DFT results

* INO2 (P4bm, tetragonal): r2SCAN+D4 crystallographic density Dx 2.92 g/cm3, signed distance to the hull of all other phases (positive above) 173 meV/atom
* Li2Mg(CO3)2 (C2/m): HSE06 hybrid DFT formation enthalpy -2.01 eV atom⁻¹
* Ac2NiO4 (I4/mmm): r2SCAN+U atomic volume 14.6 Å3/atom
* Dion–Jacobson layered perovskite Ba2CsNb3O10: evGW0 from r2SCAN Eg^dir (evGW₀) 3.75 eV
* Ba2CrF6 (I4/mmm, tetragonal): r2SCAN+U (remark: the magnetic order is undecided) net magnetization 0.44 Bohr magnetons per atom
* thallium fluoride (TlF) (P-43m, cubic): r2SCAN+rVV10 crystallographic density Dx 8.90 g/cm3, signed distance to the hull of all other phases (positive above) 36 meV/atom, cohesive energy 3.47 eV atom⁻¹ [expt.: TlF (Pbcm): density = 8.23 g/cm³ (277 K), cohesive energy = 582 kJ/mol, or 3.02 eV per atom (heats of formation)]
* ErTiGe (P4/nmm): DFT (PBE) bulk modulus B0 91 GPa
* PdPt2S3 (P42/mmc, tetragonal): HSEsol calculated Eg 1.42 eV